Calculated properties

formula, case, functional, remark, "intrinsic coercive field for forward switching, from the steepest slope of the energy path [MV/cm]", backward intrinsic coercive field (maximum-slope estimate from the switching path) [MV/cm]
Sr-doped polar orthorhombic HfO2 (Pca2₁) with Sr on 3.12% of cation sites and charge-compensating vacancies on 1.56% of O sites, "biaxially strained (+1%) (001) film, single Hf31SrO63 SQS, coherent polarization reversal by exchange of the polar and nonpolar spacer layers", PBEsol, the same calculation in r2SCAN+rVV10 missed its lab check; real films switch at far lower fields, 19.9, 15.8
B-doped wurtzite AlN with B on 4.17% of cation sites, "(0001) thin film, in-plane biaxial strain -3%, one Al46B2N48 quasirandom supercell, homogeneous ferroelectric switching along the path through the planar h-BN-like configuration", r²SCAN, the same calculation in r2SCAN+rVV10 missed its lab check; real films switch at far lower fields, 54.7, 54.7
Y-doped polar orthorhombic ZrO2 (Pca2₁) with Y on 6.25% of cation sites and charge-compensating vacancies on 1.56% of O sites, "(001) thin film, in-plane biaxial strain -2%, one Zr30Y2O63 quasirandom supercell, homogeneous ferroelectric switching along the Pbcm path in which O²⁻ penetrates the cation planes", PBEsol, the same calculation in r2SCAN+rVV10 missed its lab check; real films switch at far lower fields, 17.1, 17.9
wurtzite Zn0.67Mg0.33O with uncompensated vacancies on 6.25% of the O sites, "stress-free, one quasi-random Zn32Mg16O45 cell, uniform polarization reversal through the layered hexagonal structure", r2SCAN+rVV10, this method missed its lab check; real films switch at far lower fields, 11.7, 12.0
ZrO2 in the polar orthorhombic Pca2_1 structure with Ta replacing 12.5% of the cations and 3.12% of the cation sites left empty for charge compensation, "zero stress, single Zr27Ta4O64 SQS, homogeneous polarization switching via Pbcm, O ions crossing the cation planes", LDA, the same calculation in r2SCAN+rVV10 missed its lab check; real films switch at far lower fields, 16.2, 16.8
La-doped wurtzite Ga0.75Sc0.25N with La on 2.08% of cation sites, "stress-free, one Ga35Sc12LaN48 SQS, homogeneous ferroelectric reversal along the path through the layered-hexagonal nonpolar reference", r2SCAN+rVV10, this method missed its lab check; real films switch at far lower fields, 25.9, 25.7
Pb-doped polar orthorhombic Hf0.5Zr0.5O2 (Pca2₁) with Pb on 6.25% of cation sites and charge-compensating vacancies on 3.12% of O sites, "zero stress, single Hf15Zr15Pb2O62 SQS, homogeneous polarization switching via Pbcm, O ions crossing the cation planes", PBEsol, the same calculation in r2SCAN+rVV10 missed its lab check; real films switch at far lower fields, 15.6, 15.6
"V,N-codoped polar orthorhombic Hf0.5Zr0.5O2 (Pca2₁) with V on 12.5% of cation sites and N on 6.25% of anion sites", "σ = 0, Hf14Zr14V4O60N4 SQS (one configuration), homogeneous P reversal through P4_2/nmc", LDA, the same calculation in r2SCAN+rVV10 missed its lab check; the tetragonal structure is distorted; real films switch at far lower fields, 20.5, 18.4
"Al/Ta co-substituted Pca2₁ HfO2 (Al on 3.12% of cation sites, Ta on 3.12% of cation sites)", "zero stress, single Hf30AlTaO64 SQS, homogeneous polarization switching via Pbcm, O ions crossing the cation planes", PBEsol, the same calculation in r2SCAN+rVV10 missed its lab check; real films switch at far lower fields, 16.7, 16.1
"Ga,F-codoped polar orthorhombic Hf0.5Zr0.5O2 (Pca2₁) with Ga on 3.12% of cation sites and F on 1.56% of anion sites", "σ = 0, Zr16Hf15GaO63F SQS (one configuration), homogeneous P reversal through P4_2/nmc", LDA, the same calculation in r2SCAN+rVV10 missed its lab check; real films switch at far lower fields, 13.0, 11.2
"Al/Nb co-substituted Pca2₁ HfO2 (Al on 6.25% of cation sites, Nb on 6.25% of cation sites)", "σ = 0, Hf28Al2Nb2O64 SQS (one configuration), homogeneous P reversal through P4_2/nmc", r2SCAN+rVV10, this method missed its lab check; the tetragonal structure is distorted; real films switch at far lower fields, 11.9, 12.6
Y-doped wurtzite Al0.83Sc0.17N with Y on 12.5% of cation sites, "stress-free, one Al34Sc8Y6N48 SQS, homogeneous ferroelectric reversal along the path through the layered-hexagonal nonpolar reference", r2SCAN+rVV10, this method missed its lab check; real films switch at far lower fields, 17.9, 19.6